DFT results

With HSE06 with spin-orbit coupling, we obtain for orthorhombic BiIn2Pt3 (space group #63) a HSE06 band gap reduction due to spin-orbit coupling of 0.00 eV.
With HSE06 with spin-orbit coupling, we obtain for rhombohedral elemental bismuth a HSE06 band gap reduction due to spin-orbit coupling of 0.00 eV.
With HSE06 with spin-orbit coupling, we obtain for BiScTe3 (space group R3m) a HSE06 band gap reduction due to spin-orbit coupling of 1.29 eV.
Calculations on Rb2In7Bi (space group P-4m2) with HSE06 with spin-orbit coupling yield a HSE06 band gap reduction due to spin-orbit coupling of 0.00 eV.
With HSE06 with spin-orbit coupling, we obtain for pilsenite (Bi4Te3) (space group R-3m) a HSE06 band gap reduction due to spin-orbit coupling of 0.00 eV.
With HSE06 with spin-orbit coupling, we obtain for tetragonal HfTe4 (space group #124) a HSE06 band gap reduction due to spin-orbit coupling of 0.00 eV.
With HSE06 with spin-orbit coupling, we obtain for shandite-type Ni3Sn2S2 (space group R-3m) a HSE06 band gap reduction due to spin-orbit coupling of 0.00 eV.
With HSE06 with spin-orbit coupling, we obtain for monoclinic Bi2GaBa (space group #15) a HSE06 band gap reduction due to spin-orbit coupling of 0.00 eV.
With HSE06 with spin-orbit coupling, we obtain for trigonal PbTl2S2 (space group #164) a HSE06 band gap reduction due to spin-orbit coupling of 0.17 eV.
Calculations on tetragonal BiSn2Ga (space group #122) with HSE06 with spin-orbit coupling yield a HSE06 band gap reduction due to spin-orbit coupling of 0.00 eV.
With HSE06 with spin-orbit coupling, we obtain for hexagonal BiAl5Ca5 (space group #187) a HSE06 band gap reduction due to spin-orbit coupling of 0.00 eV.
Calculations on BaAu2Bi2 (space group P21/m) with HSE06 with spin-orbit coupling yield a HSE06 band gap reduction due to spin-orbit coupling of 0.00 eV.
Calculations on cubic ZnCd7Te8 (space group #216) with HSE06 with spin-orbit coupling yield a HSE06 band gap reduction due to spin-orbit coupling of 0.30 eV.
With HSE06 with spin-orbit coupling, we obtain for maldonite (BiAu2) a HSE06 band gap reduction due to spin-orbit coupling of 0.00 eV.
With HSE06 with spin-orbit coupling, we obtain for triclinic Al8In3SbP12 (space group #1) a HSE06 band gap reduction due to spin-orbit coupling of 0.00 eV.
With HSE06 with spin-orbit coupling, we obtain for monoclinic Bi2PbK2 (space group #12) a HSE06 band gap reduction due to spin-orbit coupling of 0.26 eV.
Calculations on Na3Au2Bi3 (space group Cmcm) with HSE06 with spin-orbit coupling yield a HSE06 band gap reduction due to spin-orbit coupling of 0.00 eV.
With HSE06 with spin-orbit coupling, we obtain for rhombohedral SnGe7Te8 (space group #160) a HSE06 band gap reduction due to spin-orbit coupling of 0.05 eV.
With HSE06 with spin-orbit coupling, we obtain for orthorhombic Bi2Tl2La (space group #63) a HSE06 band gap reduction due to spin-orbit coupling of 0.00 eV.
With HSE06 with spin-orbit coupling, we obtain for trigonal Bi2Se (space group #164) a HSE06 band gap reduction due to spin-orbit coupling of 0.00 eV.
Calculations on trigonal Al2CaSi2 (space group #164) with HSE06 with spin-orbit coupling yield a HSE06 band gap reduction due to spin-orbit coupling of 0.00 eV.
With HSE06 with spin-orbit coupling, we obtain for cubic Nb3Te (space group #223) a HSE06 band gap reduction due to spin-orbit coupling of 0.00 eV.